Calculated properties

Task: estimate the r²SCAN result for the Bi2O10Se3(310) surface (space group #15) (Bi-terminated, with BiO3 beneath).
Answer: empty surface states below conduction bottom 0.26 eV and tensile surface stress averaged over directions 0.2 N/m

Task: estimate the r²SCAN result for the BaLa2O5Pt(110) surface (space group #127) (La-terminated, with a half-occupied layer of Ba2O2 and 2 O beneath) (remark: The ionisation energy lies outside the usual range, so it may be wrong).
Answer: empty surface states below conduction bottom 1.87 eV and tensile surface stress averaged over directions 0.3 N/m

Task: estimate the r²SCAN result for the (010) surface of PbZrO3 (space group Amm2) (ending in O over PbZrO).
Answer: empty surface states below conduction bottom 0.74 eV and tensile surface stress averaged over directions 0.6 N/m

Task: estimate the r²SCAN result for the chalcopyrite Ga0.5Al0.5As(110) surface (GaAlAs2-terminated, with GaAlAs2 beneath).
Answer: empty surface states below conduction bottom 0.52 eV and tensile surface stress averaged over directions 0.6 N/m

Q: What does r²SCAN give for the (130) surface of BaFeN2 (space group Cmce) (ending in Ba over N, Fe, N and Ba) (remark: The ionisation energy lies outside the usual range, so it may be wrong)?
A: The empty surface states below conduction bottom is 0.21 eV and the tensile surface stress averaged over directions is 0.5 N/m.

Task: estimate the r²SCAN result for the Ca4FeN4(001) surface (space group #73) (N-terminated, with 2 Ca beneath).
Answer: empty surface states below conduction bottom 0.24 eV and tensile surface stress averaged over directions 0.3 N/m

Task: estimate the r²SCAN result for the FHMgO(100) surface (space group #62) (O-terminated, with H beneath).
Answer: empty surface states below conduction bottom 0.36 eV and tensile surface stress averaged over directions 0.5 N/m

Task: estimate the r²SCAN result for the BiO3Y(010) surface (space group #62) (terminated by a half-occupied layer of BiO, with O beneath).
Answer: empty surface states below conduction bottom 0.12 eV and tensile surface stress averaged over directions 1.4 N/m

Q: What does r²SCAN give for the (11-1) surface of CuZn3O(PO4)2 (space group C2/m) (ending in O over O (out of ZnO), Zn (out of ZnO) and P)?
A: The empty surface states below conduction bottom is 0.24 eV and the tensile surface stress averaged over directions is 3.2 N/m.

Task: estimate the r²SCAN+rVV10 result for the Ba3GeO(100) surface (space group #62) (terminated by 2 Ba, with Ge beneath).
Answer: empty surface states below conduction bottom 0.26 eV and tensile surface stress averaged over directions 0.7 N/m

Q: What does r²SCAN give for the rhombohedral B4C(01-12) surface (B-terminated, with 2 B beneath)?
A: The empty surface states below conduction bottom is 0.16 eV and the tensile surface stress averaged over directions is -3.3 N/m.

Task: estimate the r²SCAN result for the Cu2S5Sr2Zr(010) surface (space group #12) (Cu2S5Sr2Zr-terminated, with Cu2S5Sr2Zr beneath).
Answer: empty surface states below conduction bottom 0.15 eV and tensile surface stress averaged over directions 0.1 N/m

Task: estimate the r²SCAN result for the Bi2O2Se3Sr2(001) surface (space group #12) (terminated by a half-occupied layer of Se, with Bi beneath).
Answer: empty surface states below conduction bottom 0.14 eV and tensile surface stress averaged over directions 0.4 N/m

Task: estimate the r²SCAN+rVV10 result for the MgCl2·H2O(001) surface (space group #62) (H-terminated, with O beneath).
Answer: empty surface states below conduction bottom 0.24 eV and tensile surface stress averaged over directions 0.0 N/m

Q: What does r²SCAN+U give for the B2MnO6Zr(0001) surface (space group #148) (terminated by a half-occupied layer of Mn, with BO3 beneath)?
A: The empty surface states below conduction bottom is 0.68 eV and the tensile surface stress averaged over directions is -3.1 N/m.

Q: What does r²SCAN give for the AgAs2O8Sr2(310) surface (space group #12) (terminated by 2 O, with O beneath)?
A: The empty surface states below conduction bottom is 0.62 eV and the tensile surface stress averaged over directions is 0.8 N/m.

Q: What does r²SCAN+U give for the (110) surface of Mg2NiO4 (space group Imma) (ending in half a plane of Mg over MgNiO4)?
A: The empty surface states below conduction bottom is 0.11 eV and the tensile surface stress averaged over directions is 2.0 N/m.

Q: What does r²SCAN give for the AgBSe2(102) surface (space group #122) (Se-terminated, with Ag2B2Se2 beneath)?
A: The empty surface states below conduction bottom is 0.71 eV and the tensile surface stress averaged over directions is 0.6 N/m.

Q: What does r²SCAN give for the InO3Sc(0001) surface (space group #148) (In-terminated, with 3 O beneath)?
A: The empty surface states below conduction bottom is 0.30 eV and the tensile surface stress averaged over directions is -2.3 N/m.

Task: estimate the r²SCAN result for the CaSiSr(001) surface (space group #62) (Sr-terminated, with Si beneath).
Answer: empty surface states below conduction bottom 0.21 eV and tensile surface stress averaged over directions 0.1 N/m

Q: What does r²SCAN give for the alpha-Mg2O7P2(110) surface (O-terminated, with 3 O beneath)?
A: The empty surface states below conduction bottom is 0.42 eV and the tensile surface stress averaged over directions is 2.3 N/m.

Task: estimate the r²SCAN result for the Al3Fe(001) surface (space group #136) (Al-terminated, with FeAl beneath).
Answer: empty surface states below conduction bottom 0.29 eV and tensile surface stress averaged over directions -0.7 N/m

Task: estimate the r²SCAN result for the CuHO4P(10-11) surface (space group #148) (Cu-terminated, with HO4 beneath).
Answer: empty surface states below conduction bottom 0.29 eV and tensile surface stress averaged over directions 0.2 N/m

Q: What does r²SCAN give for the CrS6ScY2(10-1) surface (space group #14) (S-terminated, with S and S beneath)?
A: The empty surface states below conduction bottom is 0.18 eV and the tensile surface stress averaged over directions is 1.1 N/m.

Q: What does r²SCAN+rVV10 give for the Bi2In4S9(101) surface (space group #11) (Bi-terminated, with S beneath)?
A: The empty surface states below conduction bottom is 1.14 eV and the tensile surface stress averaged over directions is 0.2 N/m.

Task: estimate the r²SCAN result for the B2BaO6Zr(10-14) surface (space group #167) (O-terminated, with B, O, O and BaZr beneath).
Answer: empty surface states below conduction bottom 0.29 eV and tensile surface stress averaged over directions 0.8 N/m

Task: estimate the r²SCAN result for the (101) surface of Ca3Ga2N4 (space group C2/c) (ending in Ga over N).
Answer: empty surface states below conduction bottom 0.80 eV and tensile surface stress averaged over directions 0.9 N/m

Q: What does r²SCAN give for the gamma-Cu2O7V2(001) surface (Cu-terminated, with O beneath)?
A: The empty surface states below conduction bottom is 0.55 eV and the tensile surface stress averaged over directions is -1.4 N/m.

Task: estimate the r²SCAN result for the Ca3Ga2O6(101) surface (space group #139) (GaO-terminated, with O beneath).
Answer: empty surface states below conduction bottom 0.13 eV and tensile surface stress averaged over directions 2.0 N/m

Task: estimate the r²SCAN result for the wurtzite AlP(21-30) surface (AlP-terminated, with AlP beneath).
Answer: empty surface states below conduction bottom 0.10 eV and tensile surface stress averaged over directions 0.5 N/m

Task: estimate the r²SCAN result for the S3Sc2(0001) surface (space group #148) (terminated by a half-occupied layer of Sc, with 3 S beneath).
Answer: empty surface states below conduction bottom 0.13 eV and tensile surface stress averaged over directions -0.4 N/m

Task: estimate the r²SCAN result for the (001) surface of YCuOTe (space group P4/nmm) (ending in half a plane of Cu over Te).
Answer: empty surface states below conduction bottom 1.18 eV and tensile surface stress averaged over directions -2.7 N/m